r²SCAN+rVV10 gives Zn<sub>3</sub>HfS<sub>5</sub> (Pmn2<sub>1</sub>, #31) an E<sub>form</sub> of -1.23 eV atom⁻¹.
r²SCAN+U gives InTiO<sub>3</sub> (Cmc2<sub>1</sub>, #36) an E<sub>form</sub> of -2.51 eV atom⁻¹.
r²SCAN+rVV10 gives RuSiO<sub>5</sub> (P2<sub>1</sub>, #4) an E<sub>form</sub> of -1.77 eV atom⁻¹.
r2SCAN predicts that SrPtH3 (Pm-3m) has an E<sub>form</sub> of -0.62 eV atom⁻¹.
r²SCAN+rVV10 gives CuAsF<sub>5</sub> (P2<sub>1</sub>, #4) an E<sub>form</sub> of -2.09 eV atom⁻¹.
r2SCAN gives In<sub>2</sub>HfO<sub>5</sub> (P2<sub>1</sub>/c, #14) an E<sub>form</sub> of -2.51 eV atom⁻¹.
r2SCAN gives Y<sub>2</sub>AgIn<sub>2</sub> (Pmc2<sub>1</sub>, #26) an E<sub>form</sub> of -0.52 eV atom⁻¹.
r²SCAN+rVV10 gives GeV<sub>3</sub>OS<sub>4</sub> (P-1, #2) an E<sub>form</sub> of -1.25 eV atom⁻¹.
r²SCAN+U gives MnPoO<sub>3</sub> (Pbca, #61) an E<sub>form</sub> of -1.47 eV atom⁻¹.
r²SCAN+rVV10 predicts that Pr2Cd3Sb4 (Cmcm) (no spin) has an E<sub>form</sub> of -0.64 eV atom⁻¹.
r2SCAN gives Ta<sub>2</sub>Mn (I4/mmm, #139) an E<sub>form</sub> of -0.07 eV atom⁻¹.
r2SCAN gives Lu2Fe3Si4 (Cmcm) an E<sub>form</sub> of -0.55 eV atom⁻¹.
r²SCAN+rVV10 gives Zr(HPO<sub>4</sub>)F<sub>2</sub> (Pma2, #28) an E<sub>form</sub> of -2.87 eV atom⁻¹.
r²SCAN+U gives MnO(OH)·H<sub>2</sub>O (P1, #1) an E<sub>form</sub> of -1.31 eV atom⁻¹. When Mn(OH)3 (phase not stated) is measured, the formation enthalpy is -221 kcal/mol (298 K).
r2SCAN gives LuTaRu<sub>4</sub>Sn<sub>2</sub> (P4/mmm, #123) an E<sub>form</sub> of -0.53 eV atom⁻¹.
r2SCAN gives ordered Ba<sub>0.5</sub>Ca<sub>0.5</sub>S (P-3m1, #164) an E<sub>form</sub> of -2.39 eV atom⁻¹.
r2SCAN gives Pd<sub>5</sub>Ag<sub>2</sub>Si<sub>3</sub> (P-1, #2) an E<sub>form</sub> of -0.48 eV atom⁻¹.
r²SCAN+rVV10 gives K<sub>3</sub>Nd<sub>2</sub>Sb<sub>3</sub> (C2/m, #12) an E<sub>form</sub> of -0.88 eV atom⁻¹.
r2SCAN predicts that Zn3AlCrN4 (P3m1) has an E<sub>form</sub> of -0.46 eV atom⁻¹.
r2SCAN gives MgCoS<sub>2</sub> (R3m, #160) an E<sub>form</sub> of -1.02 eV atom⁻¹.
r²SCAN+rVV10 predicts that PdGaF7 (P-1) has an E<sub>form</sub> of -2.07 eV atom⁻¹.
r²SCAN+rVV10 gives Hf<sub>2</sub>PNSe (R-3m, #166) an E<sub>form</sub> of -1.61 eV atom⁻¹.
r²SCAN+U predicts that Cr<sub>2</sub>OsO<sub>6</sub> (P4<sub>2</sub>/mnm, #136) has an E<sub>form</sub> of -1.87 eV atom⁻¹.
r²SCAN+rVV10 predicts that CdIn2SnSb4 (Pmn21) has an E<sub>form</sub> of -0.12 eV atom⁻¹.
r²SCAN+rVV10 predicts that LiGeSe (P-3m1, #164) has an E<sub>form</sub> of -0.74 eV atom⁻¹.
r²SCAN+rVV10 predicts that Ag<sub>4</sub>PtSe<sub>3</sub> (P2<sub>1</sub>/c, #14) has an E<sub>form</sub> of -0.16 eV atom⁻¹.
r²SCANh predicts that Li<sub>5</sub>GaS<sub>4</sub> (P2<sub>1</sub>/m, #11) has an E<sub>form</sub> of -1.40 eV atom⁻¹.
r²SCAN+rVV10 predicts that Bi<sub>2</sub>ZnZrO<sub>6</sub> (P2<sub>1</sub>, #4) has an E<sub>form</sub> of -2.04 eV atom⁻¹.
r²SCAN+rVV10 predicts that tetragonal TlFeTe2 (I-42d, No. 122) has an E<sub>form</sub> of -0.10 eV atom⁻¹.
r2SCAN gives Sr<sub>2</sub>ZnTl<sub>2</sub>Sn (P3m1, #156) an E<sub>form</sub> of -0.48 eV atom⁻¹.
r²SCAN+U predicts that CuSiO3 (Pmma) has an E<sub>form</sub> of -2.15 eV atom⁻¹.
r2SCAN gives Cs<sub>3</sub>Li<sub>2</sub>Al<sub>3</sub>TiF<sub>18</sub> (R3m, #160) an E<sub>form</sub> of -3.62 eV atom⁻¹.